Calculations on a neutral native As interstitial (As_i) in Al2PAs (#160) (28-atom cell, from the pure elements) with PET-OMat-S (machine-learned potential) yield a formation energy of 3.2 eV.
With AM05, we obtain for neutral interstitial H (H_i) in ZnSiO3 (#12) (30-atom cell, from the pure elements) (remark: doubtful: it includes the strain energy of another functional's geometry) a formation energy of 1.8 eV.